{"formula": "Al3RhLa3Ge2", "sg": "P31m", "case": "neutral vacant La site (Va(La)), 27-atom cell", "xc": "r2SCAN", "electronic DOS in a window of about ±0.4 eV centered on the Fermi energy [states/eV per atom]": 0.375}
{"formula": "SnZn3Au4Ca2", "sg": "P-4m2", "case": "neutral Ca on the Zn site (Ca(Zn)) (5-fold site), 30-atom cell", "xc": "r2SCAN", "electronic DOS in a window of about ±0.4 eV centered on the Fermi energy [states/eV per atom]": 0.371}
{"formula": "La3Pt2Si4", "sg": "C2/m", "xc": "MS-B86bl", "electronic DOS in a window of about ±0.4 eV centered on the Fermi energy [states/eV per atom]": 0.571}
{"formula": "SnGaMg5", "sg": "P4/mmm", "case": "substitutional In impurity at the Ga site (In(Ga)), 1 in 8", "xc": "r2SCAN", "remark": "doubtful", "electronic DOS in a window of about ±0.4 eV centered on the Fermi energy [states/eV per atom]": 0.251}
{"formula": "MnSn2", "sg": "I4/mcm", "case": "Ca substituting for Mn, 25% Ca", "xc": "LDA", "electronic DOS in a window of about ±0.4 eV centered on the Fermi energy [states/eV per atom]": 0.670, "spin polarization near EF [%]": -23.67, "net spin magnetisation per cell [μ_B]": 5.67, "highest spin moment of any atom [μ_B]": 3.059}
{"formula": "NiCo5NbTa", "sg": "P4/mmm", "case": "neutral Nb on the Co site (Nb(Co)) (next to 6 Co, 2 Nb, 2 Ni and 2 Ta), 32-atom cell", "xc": "r2SCAN+rVV10", "remark": "doubtful: the cells may be in different spin or electronic states, so their differences needn't come from the stated change", "electronic DOS in a window of about ±0.4 eV centered on the Fermi energy [states/eV per atom]": 0.625, "net spin magnetisation per cell [μ_B]": 9.851}
{"formula": "Sc3Rh2In3", "sg": "P-62m", "xc": "rev-vdW-DF2", "electronic DOS in a window of about ±0.4 eV centered on the Fermi energy [states/eV per atom]": 0.636}
{"formula": "Ru2YLaSi2", "sg": "P4mm", "xc": "MGGAC", "electronic DOS in a window of about ±0.4 eV centered on the Fermi energy [states/eV per atom]": 0.589}
{"formula": "Ti2Se3", "sg": "R-3", "xc": "PBEsol", "electronic DOS in a window of about ±0.4 eV centered on the Fermi energy [states/eV per atom]": 0.641}
{"formula": "ZnCu3Te4", "sg": "P-43m", "xc": "LDA+U", "electronic DOS in a window of about ±0.4 eV centered on the Fermi energy [states/eV per atom]": 0.575}
{"formula": "Ir4Ca3Ge4", "sg": "I-43m", "case": "neutral Ge on the Ir site (Ge(Ir)), 33-atom cell", "xc": "r2SCAN", "electronic DOS in a window of about ±0.4 eV centered on the Fermi energy [states/eV per atom]": 0.263}
{"formula": "Ag5Au7", "sg": "C2/m", "case": "substitutional Zn impurity at the Ag site (Zn(Ag)) (next to 5 Ag and 7 Au), 1 in 15", "xc": "PBEsol", "electronic DOS in a window of about ±0.4 eV centered on the Fermi energy [states/eV per atom]": 0.272}
{"formula": "Ni5Pd", "sg": "P-3m1", "case": "substitutional Pt impurity at the Ni site (Pt(Ni)) (site 3 of 3), 5% Pt", "xc": "HISS", "remark": "doubtful: the cell isn't fully relaxed", "electronic DOS in a window of about ±0.4 eV centered on the Fermi energy [states/eV per atom]": 0.253, "spin polarization near EF [%]": -11.13, "net spin magnetisation per cell [μ_B]": 20.8, "highest spin moment of any atom [μ_B]": 1.609}
{"formula": "AgMo3", "sg": "Cmmm", "xc": "r2SCAN", "electronic DOS in a window of about ±0.4 eV centered on the Fermi energy [states/eV per atom]": 0.636}
{"formula": "ordered Hf0.5Ti0.5Ag5", "sg": "I4/mmm", "xc": "HSE06", "electronic DOS in a window of about ±0.4 eV centered on the Fermi energy [states/eV per atom]": 0.470, "frequency of the highest optical mode at Γ in the computed cell [cm-1]": 238.3, "E_mix (ref. HfAg5 and TiAg5, both P4/mmm) [meV per atom]": -5.665}
{"formula": "Hf3Zr2CN4", "sg": "C2/m", "case": "W substituting for Zr, 1 in 6", "xc": "HISS", "electronic DOS in a window of about ±0.4 eV centered on the Fermi energy [states/eV per atom]": 0.248}
{"formula": "EuKSiS4", "sg": "P2_1/m", "case": "substitutional Al impurity at the Si site (Al(Si)), 1 in 4", "xc": "PBEsol", "electronic DOS in a window of about ±0.4 eV centered on the Fermi energy [states/eV per atom]": 1.238, "spin polarization near EF [%]": 96.44, "highest spin moment of any atom [μ_B]": 6.562}
{"formula": "Bi2GaHf6", "sg": "P-62m", "xc": "rev-vdW-DF2", "electronic DOS in a window of about ±0.4 eV centered on the Fermi energy [states/eV per atom]": 0.412}
{"formula": "GaNi6Ti", "sg": "P4/mmm", "xc": "WC", "electronic DOS in a window of about ±0.4 eV centered on the Fermi energy [states/eV per atom]": 0.816}
{"formula": "SrCu2O3", "sg": "Pmmn", "case": "H substituting for O (6-fold site), 1 in 24", "xc": "HSE03", "electronic DOS in a window of about ±0.4 eV centered on the Fermi energy [states/eV per atom]": 0.268}
{"formula": "Cu4PdSb", "sg": "F-43m", "case": "neutral vacant Sb site (Va(Sb)), 24-atom cell", "xc": "PBEsol", "electronic DOS in a window of about ±0.4 eV centered on the Fermi energy [states/eV per atom]": 0.409}
{"formula": "Sc4BiTe3", "sg": "I4/mmm", "xc": "HISS", "electronic DOS in a window of about ±0.4 eV centered on the Fermi energy [states/eV per atom]": 0.503}
{"formula": "In2Y6CO", "sg": "Fm-3m", "case": "neutral In interstitial (In(i)), 30-atom cell", "xc": "r2SCAN+rVV10", "electronic DOS in a window of about ±0.4 eV centered on the Fermi energy [states/eV per atom]": 0.463}
{"formula": "Nb5Ge2Sb", "sg": "Fmmm", "case": "substitutional As impurity at the Sb site (As(Sb)), 1 in 4", "xc": "TM", "electronic DOS in a window of about ±0.4 eV centered on the Fermi energy [states/eV per atom]": 0.567}